Calculated properties

According to HSE06 ΔSCF on r2SCAN+rVV10 geometries, a Cl atom (in ClMoO2; bonded to Mo) of the adsorbed product of the step N-H* + MoO2Cl2 → N-MoO2Cl* + HCl on aminated m-HfO2(001) with 3.8 bridging NH2/nm² and 3.8 bridging OH/nm² (areal coverage of 0.95 per square nanometer) (remark: not checked against measurements; the surface is metastable, as it has a lower form; the product may have lower forms) has a chemical shift ΔEb of the chlorine 2p3/2 binding energy relative to chlorine bonded to molybdenum in MoO2Cl2 vapour of -3.35 eV.
According to PBEsol ΔSCF on r2SCAN+rVV10 geometries, a Cl atom (in Cl4Ta; bonded to Ta; accepting an H bond from O; one of 3 alike) of the adsorbed product of the step O-H* + TaCl5 → O-TaCl4* + HCl on SiO2(101) (α-cristobalite, single SiOH: 4.9 nm⁻²) (areal coverage of 0.61 per square nanometer) (remark: not checked against measurements; the product may have lower forms) has an EB(Cl 2p3/2) minus mean EB of the 5 Cl bonded to Ta in gaseous TaCl5 of -1.21 eV.